Simulation summary

[HSE] wurtzite ZnO [P63mc], vacancy of Zn next to interstitial H, charge 0, spin 1/2, about C1 symmetry, nucleus: Zn with 4 O at 1.94 to 2.00 Å, 2.0 Å from the atom with the most spin, the higher in isotropic coupling's size of 2 such (remark: the isotropic part lacks core polarization): smallest-magnitude principal value of the ⁶⁷Zn hyperfine tensor = -17.3 MHz, intermediate-magnitude principal value of the ⁶⁷Zn hyperfine tensor = -18.3 MHz, largest-magnitude principal value of the ⁶⁷Zn hyperfine tensor = -23.6 MHz
[HSE] ZnGaInO4 [P2/m], P substituting for O (P_{O}), Ga and Zn ordered in rows, charge 0, spin 1/2, on the O site with 2 Ga and 2 Zn at a mean 2.03 Å, about Cs symmetry, nucleus: Zn with 4 O at 1.92 to 2.04 Å and 1 P at 2.42 Å, 2.42 Å from the atom with the most spin (remark: this charge is never the stable one; the isotropic part lacks core polarization): smallest-magnitude principal value of the ⁶⁷Zn hyperfine tensor = 11.0 MHz, intermediate-magnitude principal value of the ⁶⁷Zn hyperfine tensor = 11.7 MHz, largest-magnitude principal value of the ⁶⁷Zn hyperfine tensor = 34.2 MHz